Q: What does HSE give for an As-vacancy defect near the interface of pseudomorphically strained Al$_{0.25}$Ga$_{0.75}$As on GaAs(001) (5.0 Å from interface 1 on the Al$_{0.25}$Ga$_{0.75}$As side, at a site with 1 Al and 3 Ga nearest neighbours) (remark: one site in one model; a metastable level; includes a wider rearrangement of the stack; this method missed its lab check; includes rebonding)?
A: The vertical CTL from q = 0 to q = -1 with respect to the GaAs VBM is 1.01 eV, the E$_{relax}$ after vertical transition (0 → -1) is 0.39 eV, the vertical CTL from q = -1 to q = 0 with respect to the GaAs VBM is 0.09 eV, the E$_{relax}$ after vertical transition (-1 → 0) is 0.52 eV and the ΔQ (0/-1) is 11.7 amu^½ Å.

Task: estimate the B2GP-PLYP-D3(BJ)//ωB97X-D3(BJ) result for the gas-phase dissociative electron attachment e⁻ + ScCp2H → ScCpH⁻ + Cp (remark: not checked against measurements; a ground state's spin is unsure).
Answer: thermochemical threshold at 0 K 4.33 eV

Q: What does HSE give for C on N's site next to interstitial H in BN (space group F-43m) (charge -1, spin 1/2, about Cs symmetry, nucleus: C with 4 B at 1.52 to 1.56 Å, part of the defect, 1.52 Å from the atom with the most spin) (remark: this charge is never the stable one)?
A: The principal ¹³C hyperfine coupling constant of smallest magnitude is -7.32 MHz, the A(¹³C) principal value (second largest in magnitude) is -16.3 MHz, the ¹³C hyperfine tensor eigenvalue with the largest absolute value is -16.7 MHz and the core contribution to A$_{iso}$(¹³C) is -0.14 MHz.

Q: What does r²SCAN give for interstitial C near the a-Al$_2$O$_3$/a-InGaZn$_4$O$_7$ interface (2.0 Å into the amorphous Al2O3 from interface 2, bonded to 1 Al + 2 O at charge +2, bonded to 2 Al + 1 O at charge 0, Fermi level at the VBM of amorphous InGaZn4O7, against graphite) (remark: one site in one model; not converged with the cell's size; not checked against measurements)?
A: The E$_{form}$(q = +1) is 3.69 eV.

Q: What does PBEsol ΔSCF on r2SCAN+rVV10 geometries give for a surface Ru atom (bonded to 6 Al and 4 Ru, and to 2 C of the adsorbate; 0.2 Å above the adsorbate-free surface's top heavy atom; one of 3 alike) beside intact adsorbed (benzene)(1,3-cyclohexadiene)ruthenium on clean (110)-oriented RuAl surface (adsorption density 1.00 nm⁻²) (remark: its lab check passed, but had no case like this; partly dissociated, with a bond stretched by over 18%; its calibration, in a metal, may not carry over; at best metastable, as a reacted form is lower)?
A: The Ru 3d5/2 binding energy (referenced to the Fermi level, calibrated to one measured line) is 279.00 eV.

Task: estimate the rev-vdW-DF2 result for the reaction HCl* → Cl* + H* on Al/Ir-terminated IrAl(110) precovered with 7.8 Cl per nm² (1.02 nm² surface supercell) (remark: not checked against measurements; the layer rearranges into a higher form than its reference, and a lower one may exist).
Answer: reaction energy for separately adsorbed reactants and products 0.00 eV

Task: estimate the LAK on r2SCAN geometries result for a Ga atom (neighbours O at 1.87, 1.92, 1.96 and 2.08 Å; H at 1.61 Å; nearest metal Zn at 2.86 Å; 1.61 Å from the defect) at an O vacancy with one H 2.5 Å away (charge -1; as H on metal; the missing O was bonded to 2 Ga and 2 Zn; the metals nearest to the vacant site are Zn at 1.6 Å, Ga at 2.1 Å, Ga at 2.2 Å, Zn at 2.4 Å and Ga at 3.6 Å) in amorphous GaZnO_x (Ga/Zn = 2/1) (remark: such values missed their lab check; a learned potential made the glass; metals trap two of the electrons).
Answer: ⁷¹Ga quadrupole coupling constant (C_Q) -21.7 MHz and EFG asymmetry parameter η 0.76

Task: estimate the PBEsol on r2SCAN geometries result for the Zn$_{Hf}$ defect in hafnium(IV) carbide (space group Fm-3m) (chemical-potential range limited by precipitation of the pure elements or by vacancies forming spontaneously, without other compounds as competing phases) (remark: not checked against measurements).
Answer: defect formation energy of dissolved Zn, Hf-rich chemical potentials, bulk Zn reference 5.88 eV and defect formation energy of dissolved Zn, C-rich chemical potentials, bulk Zn reference 4.66 eV

Q: What does PBEsol ΔSCF on r2SCAN+rVV10 geometries give for a C atom (in C3H8AlO2; bonded to 3 H and C; one of 2 alike) of the adsorbed product of the step O-AlMe(OiPr)* + H2O → O-Al(OH)(OiPr)* + CH4 (earlier: AlMe2(OiPr) monomer binds at O-H and loses Me as CH4) on hydroxyl-covered monoclinic HfO$_2$(-111) with OH densities of 2.3 nm⁻² (terminal) and 2.3 nm⁻² (bridging) (adsorption density 0.76 nm⁻²) (remark: its lab check passed, but had no case like this; the product may have lower forms)?
A: The C 1s BE (vs. E$_{vac}$ of the adsorbate-free surface, one-point calibration to experiment) is 289.74 eV.

Q: What does RPBE//rev-vdW-DF2 give for the reaction CoH(tmeda)Cl* + H* → Co(tmeda)Cl* + H2* on Co(0001) (tmeda: tetramethylethylenediamine) (remark: this method puts whole depositions too far uphill; a pose with a barely broken bond is lower)?
A: The reaction energy for separately adsorbed reactants and products is 0.95 eV.

Q: What does PBE0-D3(BJ)/SMD//B3LYP-D4 give for Si–O bond cleavage in Si(OH)$_3$-OSi(OH)$_2$F (a cluster model of SiO$_2$) by HF in aqueous solution (3 extra explicit H2O, [etchant] = 1 M, associative pathway) (remark: this method missed its lab check)?
A: The ΔG(separated reactants → reactant complex) at 25 °C is 3.3 kJ mol⁻¹, the ΔG‡(TS1) relative to separated reactants (Si–F formation + 2 H transfers, 25 °C) is 47.1 kJ mol⁻¹, the free energy of intermediate 1 (adduct) at 25 °C with respect to the separated reactants is 29.5 kJ mol⁻¹, the relative Gibbs energy of TS2 (hydrogen transfer, 25 °C, separated reactants as zero) is 34.5 kJ mol⁻¹, the ΔG of the second intermediate vs. separated reactants (adduct, 25 °C) is 34.6 kJ mol⁻¹ and the Gibbs free energy change from the isolated reactants to transition state 3 (silicon–oxygen bond scission) at 25 °C is 38.4 kJ mol⁻¹.

Task: estimate the PBE0-D3(BJ)//ωB97X-D3(BJ) result for the gas-phase dissociation MoCl2(NCMe)2 → MoCl(NCMe)2 + Cl (NCMe: acetonitrile) (remark: not checked against measurements).
Answer: bond cleavage energy at 0 K 2.90 eV